Computed values

1. ZnGe2SiTe2 (R3m, #160): LDA average volume per atom 25.3 Å³/atom
2. CdHgSSe (P3m1, #156), (11-20) surface plane, 6.3 Å film: LDA mean nearest-neighbour (NN) spacing 2.492 Å, slab thickness between the outermost nuclei 4.652 Å, min. internuclear distance 2.423 Å
3. WMo3S8 (Pmm2, #25), As dopant on a S site (site 3 of 4), 1 in 16: r2SCAN+D3(BJ)-ATM+SOC (remark: doubtful: it includes the strain energy of another functional's geometry) energy of substitution 2.19 eV
4. Ti3Co2PtGeSi2 (Amm2, #38): PET-OMat-S (machine-learned potential) K_0 172 GPa
5. SnSe, thin (110)-oriented layer, about 11 Å thick, with S for the outermost Se: HSE06 theoretical bandgap 0.00 eV
6. TaN, thin (11-20)-oriented layer, about 7 Å thick, with Nb for the outermost Ta: RPBE average DOS within approximately ±0.2 eV of the Fermi level 0.514 states/eV per atom
7. Ni2InSb (Pmn2_1, #31), (100) surface plane, 7.7 Å film: PBE mean nearest-neighbour (NN) spacing 2.554 Å, slab thickness between the outermost nuclei 6.062 Å, min. internuclear distance 2.537 Å
8. Nb2C (P-3m1, #164), (11-20) surface plane, 4.7 Å film: PBE average DOS within approximately ±0.2 eV of the Fermi level 0.871 states/eV per atom
9. Si3C (R3m), (11-20) surface, 8.2 Å film: PET-OMat-S (machine-learned potential) specific surface energy 0.87 J m-2
10. Ga4AlIn3O12 (R3, #146): r²SCAN theoretical bandgap 2.51 eV
11. SnO (Pmn2_1, #31), N dopant on an O site, 1 in 16: PBE+D3(BJ) a 3.359 Å, b 5.643 Å, cell length c 3.906 Å, mean distance between the dopant and its 3 nearest neighbours 2.132 Å, lattice volume change on a per-atom basis -1.042 %
12. L21 NbRu2Al, (110) surface plane, 8.7 Å film: PBEsol specific surface energy 2.80 J m-2
13. L10 NiFe (P4/mmm), (110) surface, 7.0 Å film: PBE workfunction 4.28 eV
14. ScInGeSiO7 (P1, #1), neutral O vacancy (site 3 of 7), 33-atom cell: PBEsol largest displacement of a host atom 0.722 Å
15. HfSnS4 (Imma, #74), (110) surface plane, 10.2 Å film: PET-OMAD-S (machine-learned potential) specific surface energy 0.46 J m-2
16. LiTaO3 (Cmcm, #63), (010) surface plane, 3.8 Å film: PBEsol mean nearest-neighbour (NN) spacing 1.884 Å, slab thickness between the outermost nuclei 2.288 Å, min. internuclear distance 1.814 Å